- Si6Ge3CSn2 (P1): PBE (remark: doubtful: it includes the strain energy of another functional's geometry) alloy formation enthalpy from the Cm parent compounds Si₃Ge₂Sn and Si₃C₂Sn 50.04 meV/atom
- Si3GeCSn (Cm): rSCAN (remark: doubtful: it includes the strain energy of another functional's geometry) alloy formation enthalpy from the Cm parent compounds Si₃Ge₂Sn and Si₃C₂Sn 57.20 meV/atom